First-principles data

Dy2S3 (space group Pnma), on the r2SCAN structure
functional: B3LYP
remark: 4f levels left out
theoretical VBM–CBM gap: 2.0 eV
experimental value: band gap = 1.77 eV (orthorhombic)